First-principles data

RbZn₂(HPO₄)(PO₄) (P-1) / r2SCAN / rms displacement of O along the a axis at 298 K: 0.146 Å / RMS atomic displacement (O, b axis, 298 K): 0.141 Å / rms displacement of O along c at 298 K: 0.139 Å